rev-vdW-DF2 predicts that SiF<sub>4</sub> on clean Mo(110) (coverage 0.89 per nm², intact) (remark: at best metastable, as a reacted form is lower in r2SCAN+rVV10) has a shortest F_ads–Mo_surf bond distance of 2.20 Å.